Simulation summary

NaLiLu2(NO3)8 in P1, No. 1 (start: r²SCAN) was studied in GW (G0W0@r2SCAN), where its calculated Eg equals 8.10 eV.